compound, method, remark, specific grain boundary energy [J/m2]
Σ9 (771)/(-5-57)[1-10] asymmetric tilt grain boundary in rock-salt MgO, PBEsol, not checked against measurements, 2.500